{"compound": "HfRuSi", "space_group": "Ima2", "method": "DFT (r2SCAN)", "Bader partial charge averaged over Hf sites [e]": 1.67, "Bader partial charge averaged over Ru sites [e]": -0.98, "Bader partial charge averaged over Si sites [e]": -0.69}
{"compound": "BiMnWO6", "space_group": "Cc", "method": "r2SCAN+U", "Bader partial charge averaged over Bi sites [e]": 2.11, "Bader partial charge averaged over Mn sites [e]": 1.85, "Bader partial charge averaged over W sites [e]": 3.18, "Bader partial charge averaged over O sites [e]": -1.19}
{"compound": "ordered Hf0.5Ti0.5C", "space_group": "R-3m", "method": "DFT (r2SCAN)", "Bader partial charge averaged over Hf sites [e]": 2.03, "Bader partial charge averaged over Ti sites [e]": 1.81, "Bader partial charge averaged over C sites [e]": -1.92}
{"compound": "Cu2Ti3P6TeO24", "space_group": "R3", "method": "DFT (r2SCAN)", "Bader partial charge averaged over Cu sites [e]": 0.90, "Bader partial charge averaged over Ti sites [e]": 2.45, "Bader partial charge averaged over P sites [e]": 3.90, "Bader partial charge averaged over Te sites [e]": 2.63, "Bader partial charge averaged over O sites [e]": -1.47}